First-principles data

gaseous CuF(NH2), name: amidofluorocopper / ωB97M-V//ωB97X-D3(BJ) (remark: not checked against measurements; a ground state's spin is unsure) / adiabatic ionization energy: 9.86 eV
amorphous In-Ga-Zn oxide (In:Ga:Zn = 5:1:6), Zn atom (bonded to 5 O; 2.97 Å from the defect) at an O vacancy holding one H (charge +1; as H on metal; the missing O was bonded to 2 In and 2 Zn; nearest metals Zn at 2.0 Å, In at 2.3 Å, Zn at 2.4 Å, In at 2.5 Å and Zn at 2.9 Å) / HSE06 on r2SCAN geometries (remark: such values missed their lab check; a learned potential made the glass) / quadrupole coupling C_Q of ⁶⁷Zn: -19.3 MHz